AlAu in #198 was studied in DFT (r2SCAN), where its enthalpy of formation equals -0.3 eV per atom. Measurements on AlAu (β) find a formation enthalpy of -77.4 kJ/mol, or -0.401 eV/atom.

Within HSE06+D3, FH5In3O8Tl in #8 is found to have a net magnetic moment μ of 0.0 Bohr magnetons per atom.

LaRhPdSi2 in I-4m2 was studied in DFT (r2SCAN), where its mean energy for a set of vacant lattice sites equals 1.54 eV.

Within r2SCAN+rVV10, Al6Cd4Te13 in #217 is found to have a mass density of 4.39 g/cm³, an E_compound − E_competing phases of 178 meV/atom and a cohesive energy of 3.00 eV per atom.

Ba2Sr2ZrW3O6N6 in Cc was studied in hybrid DFT (HSE06), where its calculated smallest direct band-gap energy Eg,dir equals 3.20 eV and its calculated fundamental gap including spin–orbit effects equals 1.72 eV.

B12MgSi2 in #55 was studied in DFT (r2SCAN), where its rigidity modulus equals 144 GPa and its elastic modulus (E) equals 338 GPa.

Within DFT (r2SCAN), C5OZr6 in #12 is found to have a rigidity modulus of 173 GPa and an elastic modulus (E) of 414 GPa.

Lu2Co3Ga in P63/mmc was studied in DFT (r2SCAN), where its max. atomic moment equals 1.66 μ_B, its net magnetization equals 0.48 T, its magnitude of the spin polarisation P at the Fermi energy equals 56 % and its FM stabilisation energy against the most favourable competing order equals 6 meV per magnetic atom.

CdNb6Pt in #200 was studied in DFT (r2SCAN), where its rigidity modulus equals 78 GPa and its elastic modulus (E) equals 205 GPa.

Within DFT (r2SCAN), In5LiSe8 in #166 is found to have a rigidity modulus of 22 GPa and an elastic modulus (E) of 57 GPa.

zirconium tritelluride in #11 was studied in r2SCAN+D4, where its rigidity modulus equals 17 GPa and its elastic modulus (E) equals 43 GPa.

La3SmNi4 in P3m1 was studied in DFT (r2SCAN), where its cell volume per atom equals 26 Å^3/atom.

Mg3Cr2F12 in P-421m was studied in DFT (r2SCAN), where its cell volume per atom equals 11 Å^3/atom.

Within DFT (r2SCAN), Cr7O32Pb8Si in #1 is found to have a rigidity modulus of 20 GPa and an elastic modulus (E) of 50 GPa.

Cs5CuSe12Y6 in #189 was studied in r2SCAN+rVV10, where its K0 equals 32 GPa.

AcAsSe(001) surface in #62 was studied in DFT (r2SCAN), where its valence band maximum below the vacuum level equals 5.2 eV.

Within DFT (r2SCAN), Ta4W18AsP in P4mm is found to have a K0 of 268 GPa.

Within DFT (r2SCAN), CaNd2Os3Si9 in Fmm2 is found to have a cell volume per atom of 18 Å^3/atom.

F30O6Te7 in #2 was studied in G0W0@r2SCAN (with r2SCAN's spin-orbit coupling added), where its calculated smallest direct gap from G0W0 with spin-orbit coupling equals 6.49 eV and its calculated energy of the minimum direct gap above Eg in G₀W₀ with SO coupling equals 0.01 eV.

Within DFT (r2SCAN), Ca3NaS3Si in #217 is found to have a cell volume per atom of 23 Å^3/atom.

B12O25Zn8 in #8 was studied in r2SCAN+rVV10, where its net magnetic moment μ equals 0.0 Bohr magnetons per atom.

Within r2SCAN, from the Fermi surface, Ni25Y4Zr in #65 is found to have an average plasma frequency ωp of 3.60 eV.

Rb2Se2Zn in #72 was studied in r2SCAN+rVV10, where its mass density equals 4.16 g/cm³, its E_compound − E_competing phases equals -48 meV/atom and its cohesive energy equals 2.97 eV per atom.

Within the study of a defect (r2SCAN+rVV10, against HSE06's band edges), Ta_Mo in Mo2S6Si in #35 is found to have a mid-gap defect formation energy in the most favourable chemical-potential limit of -0.14 eV.